Calculated properties

Compound  Space group  System  Theory  Remark  ΔE_f [eV]
TiTaCN  R3m  Vac(N) (q = 0), 28-atom simulation cell, with respect to the elemental phases  PET-OMAD-S (machine-learned potential)  -  2.33
RhNiAs  P4/nmm  neutral Ni vacancy, 24-atom cell, from the pure elements  PET-OMat-S (machine-learned potential)  -  0.37
SnCuO2  P4mm  Sn(Cu) (q = 0), 32-atom simulation cell, with respect to the elemental phases  PBE+D3(BJ)  -  -2.23
β-Si3N4  P63/m  neutral O interstitial, 28-atom cell, Si-rich  LDA  doubtful: it includes the strain energy of another functional's geometry  1.15
InAlN2  P3m1  neutral N vacancy (next to 1 Al and 3 In), 36-atom cell, from the pure elements  PBEsol  -  1.92
SnGeSi10  Cm  Vac(Si) (q = 0) (site 2 of 6), 36-atom simulation cell, with respect to the elemental phases  SCAN  doubtful: it includes the strain energy of another functional's geometry  2.52
TaSTe  I-4m2  Vac(Ta) (q = 0), 24-atom simulation cell, with respect to the elemental phases  RPBE  doubtful: it includes the strain energy of another functional's geometry  1.91
CoNi4Si10  Immm  neutral Ni vacancy (site 1 of 2), 30-atom cell, from the pure elements  r2SCAN+rVV10  doubtful: it includes the strain energy of another functional's geometry  2.82
zinc-blende gallium phosphide  F-43m  Vac(Ga) (q = 0), supercell of 32 atoms, under phosphorus-rich conditions  r2SCAN  -  3.75
NbWMo2  Cmm2  Vac(W) (q = 0), 36-atom simulation cell, with respect to the elemental phases  PBE  -  3.79
Ti6CN5  P-1  Vac(N) (q = 0) (site 3 of 3), 24-atom simulation cell, with respect to the elemental phases  r2SCAN  -  3.15
W3MoGeSi7  I4mm  Ge(W) (q = 0) (next to 2 Ge and 8 Si), 24-atom simulation cell, with respect to the elemental phases  PET-MAD-S 1.6 (machine-learned potential)  -  4.82